First-principles data

| Compound | Symmetry | Case | Theory | Remark | Result |
|---|---|---|---|---|---|
| rutile TiO2 with 1 Ti replaced by Hf in a supercell of 8 formula units | - | (101)-oriented film, in-plane lattice parameters fixed to those of SnO2, space group P1 | DFT-LDA | not checked against measurements; for one orientation of the dopants | calculated band gap 2.11 eV |
| orthorhombic (oIII, Pca2_1) Hf0.5Zr0.5O2 with 1.56% of its oxygen sites left vacant without charge compensation | - | (001) film, +2% biaxial strain, one Hf16Zr16O63 SQS | HSE06 on r2SCAN+rVV10 geometries | not checked against measurements | calculated band gap (counting any defect levels) 2.32 eV |
| wurtzite Al0.75Sc0.25N with Zr on 6.25% of the cation sites and compensating vacancies on 2.08% of the cation sites | - | stress-free, one quasi-random Al32Sc12Zr3N48 cell | HSE | this method missed its lab check | calculated band gap (counting any defect levels) 3.66 eV |
| monoclinic (P21/c) Hf0.5Zr0.5O2 with Ge on 6.25% of the cation sites and uncompensated vacancies on 1.56% of the O sites | - | stress-free, one quasi-random Hf15Zr15Ge2O63 cell | HSE06 on r2SCAN+rVV10 geometries | not checked against measurements | calculated band gap (counting any defect levels) 3.65 eV |
| SrZrO3 crystallized in a perovskite lattice | - | film orientation (111), biaxial strain 0%, space group Pnma (No. 62) | HSE06 on r2SCAN+rVV10 geometries | not checked against measurements | calculated band gap 5.35 eV |
| Pca2₁ ZrO2 with La on 6.25% and Ta on 6.25% of the cation sites | - | fully relaxed, one Zr28La2Ta2O64 SQS, lowest unconstrained polarization switching pathway found for 32 f.u. | HSE06 on r2SCAN+rVV10 geometries | - | calculated band gap (at the transition state) 5.39 eV |
| vacancy-compensated Mg-doped ZrO2 in the antipolar Pbca structure, 3.12% Mg on cation sites, 1.56% V_O on O sites | - | on a (001) polar-phase template at -3% epitaxial strain, in its own energetically favored orientation, one Zr31MgO63 quasirandom configuration | DFT-LDA | not checked against measurements | calculated band gap (counting any defect levels) 3.66 eV |
| wurtzite AlN with 4.17% Mg and 4.17% Zr on the cation sublattice | - | zero external stress, random alloy modelled by one Al44Mg2Zr2N48 SQS | HSE | this method missed its lab check | calculated band gap (counting any defect levels) 5.04 eV |
| TiO2 with a rutile-type crystal structure | - | (101) epi layer, fully strained to IrO2, sp. gr. P21/c | DD-PBE0 on r2SCAN+rVV10 geometries | not checked against measurements | calculated band gap 3.02 eV |
| Ce-doped t-ZrO2 (P42/nmc, 3.12% Ce on cation sites) | - | zero external stress, random alloy modelled by one Zr31CeO64 SQS | HSE06 on r2SCAN+rVV10 geometries | not checked against measurements | calculated band gap (counting any defect levels) 4.35 eV |
| zinc-blende-type AlN alloyed with Ca and Ti at cation fractions of 16.7% and 16.7%, respectively | - | zero external stress, random alloy modelled by one Al32Ca8Ti8N48 SQS | HSE06 on r2SCAN+rVV10 geometries | this method missed its lab check | calculated band gap (counting any defect levels) 2.58 eV |
| Ga/F co-substituted polar orthorhombic Hf0.5Zr0.5O2, Ga at 6.25% of the cation sublattice and F at 3.12% of the anion sublattice | - | zero external stress, random alloy modelled by one Hf15Zr15Ga2O62F2 SQS | HSE06 on r2SCAN+rVV10 geometries | not checked against measurements | calculated band gap (counting any defect levels) 5.71 eV |
| Gd-substituted Ga0.75Sc0.25N in the rocksalt structure (Gd cation-site fraction 8.33%) | - | zero external stress, random alloy modelled by one Ga32Sc12Gd4N48 SQS | HSE06 on r2SCAN+rVV10 geometries | this method missed its lab check; 4f levels left out | calculated band gap (counting any defect levels) 2.63 eV |
| HfO2 (Pca2₁) doped with Si at 3.12% of the cation sublattice | - | fully relaxed, one Hf31SiO64 SQS, lowest unconstrained polarization switching pathway found for 32 f.u. | HSE06 on r2SCAN+rVV10 geometries | - | calculated band gap (at the transition state) 6.37 eV |
| HfO2 (polar orthorhombic Pca2₁) doped with Nd on 12.5% of the cation sublattice and charge-balanced by vacancies on 3.12% of O sites | - | zero external stress, random alloy modelled by one Hf28Nd4O62 SQS | HSE06 on r2SCAN+rVV10 geometries | not checked against measurements; the polar phase is strongly distorted; 4f levels left out | calculated band gap (counting any defect levels) 5.60 eV |
| vacancy-compensated Ca-doped HfO2 in the antipolar Pbca structure, 3.12% Ca on cation sites, 1.56% V_O on O sites | - | on a (111) polar-phase template at +2% epitaxial strain, in its own energetically favored orientation, one Hf31CaO63 quasirandom configuration | HSE06 on r2SCAN+rVV10 geometries | not checked against measurements | calculated band gap (counting any defect levels) 5.81 eV |
| sphalerite-type GaN with 6.25% Ca occupancy of the cation sites and a compensating vacancy fraction of 2.08% on the N sites | - | zero external stress, random alloy modelled by one Ga45Ca3N47 SQS | r2SCAN+rVV10 | the same calculation in HSE06 missed its lab check | calculated band gap (counting any defect levels) 0.57 eV |
| Si-doped t-HfO2 (P42/nmc, 6.25% Si on cation sites) | - | on a (111) polar-phase template at 0% epitaxial strain, in its own energetically favored orientation, one Hf30Si2O64 quasirandom configuration | r²SCAN | not checked against measurements; the tetragonal cell is distorted, and is tetragonal only on average | calculated band gap (counting any defect levels) 5.11 eV |
| layered hexagonal AlN doped with 27.1 cat% Sc, held flat | - | in-plane lattice fixed to that of wurtzite (0001) at -1% biaxial strain, one Al35Sc13N48 special quasirandom structure | r2SCAN+rVV10 | the same calculation in HSE06 missed its lab check | calculated band gap (counting any defect levels) 2.00 eV |
| 2D NbOBr2 (monolayer, NbOI2 prototype) | - | under +4% biaxial strain, relaxed from a polar initial structure | HSE06 on r2SCAN+rVV10 geometries | not checked against measurements | calculated band gap 2.05 eV |
| ZrO2 (polar orthorhombic Pca2₁) doped with Sr on 3.12% of the cation sublattice and charge-balanced by vacancies on 1.56% of O sites | - | (111) film, -1% biaxial strain, one Zr31SrO63 SQS | HSE06 on r2SCAN+rVV10 geometries | not checked against measurements | calculated band gap (counting any defect levels) 5.08 eV |
| 4L WSe2 (AbA/BcB/AbA/BcB) | - | stacking listed bottom to top, anions in uppercase | HSE06 on r2SCAN+rVV10 geometries | not checked against measurements | calculated band gap 1.69 eV |
| perovskite PbTiO3 | - | (001) film at 0% biaxial strain, space group Amm2 | HSE06 on r2SCAN+rVV10 geometries | not checked against measurements | calculated band gap 3.12 eV |
| MoBr3 | P63/mcm | - | optB88-vdW//rev-vdW-DF2 | has imaginary modes; open d shells are described poorly without a U; on a k-mesh that can miss the band edges | calculated band gap 1.08 eV |
| silicon-doped wurtzite Al0.67Sc0.33N (6.25% of the cation sites) with 2.08% compensating cation vacancies | - | zero external stress, random alloy modelled by one Al28Sc16Si3N48 SQS | DFT-LDA | the same calculation in HSE06 missed its lab check | calculated band gap (counting any defect levels) 2.43 eV |
| monoclinic (P21/c) ZrO2 with La on 12.5% of the cation sites and compensating vacancies on 3.12% of the O sites, with the dopants filling adjacent cation planes in turn, normal to the polar phase's b axis | - | stress-free, Zr28La4O62 cell | r²SCAN | not checked against measurements | calculated band gap (counting any defect levels) 3.87 eV |
| layered hexagonal Ga0.75Sc0.25N doped with 8.33 cat% Al, held flat | - | zero external stress, random alloy modelled by one Ga32Sc12Al4N48 SQS | DFT-LDA | the same calculation in HSE06 missed its lab check | calculated band gap (counting any defect levels) 1.90 eV |
| vacancy-compensated Ba-doped HfO2 in the antipolar Pbca structure, 3.12% Ba on cation sites, 1.56% V_O on O sites | - | on a (001) polar-phase template at -1% epitaxial strain, in its own energetically favored orientation, one Hf31BaO63 quasirandom configuration | HSE06 on r2SCAN+rVV10 geometries | not checked against measurements | calculated band gap (counting any defect levels) 5.82 eV |
| layered hexagonal Ga0.75Sc0.25N doped with 2.08 cat% La, held flat | - | zero external stress, random alloy modelled by one Ga35Sc12LaN48 SQS | DFT-LDA | the same calculation in HSE06 missed its lab check | calculated band gap (counting any defect levels) 1.65 eV |
| t-phase Hf0.5Zr0.5O2 (P42/nmc) with 6.25% Sc (cation-site basis) and 1.56% compensating O vacancies (O-site basis) | - | zero external stress, random alloy modelled by one Hf15Zr15Sc2O63 SQS | HSE06 on r2SCAN+rVV10 geometries | not checked against measurements | calculated band gap (counting any defect levels) 5.67 eV |
| Y-substituted Ga0.75Sc0.25N in the rocksalt structure (Y cation-site fraction 4.17%) | - | zero external stress, random alloy modelled by one Ga34Sc12Y2N48 SQS | r²SCAN | the same calculation in HSE06 missed its lab check | calculated band gap (counting any defect levels) 1.79 eV |
| anatase-type TiO2 with Si occupying 1 of the Ti sites in 8 formula units | - | (001) epitaxial film at a biaxial misfit strain of -2%, P-42m phase | HSE06 on r2SCAN+rVV10 geometries | not checked against measurements; its symmetry isn't settled | calculated band gap 3.48 eV |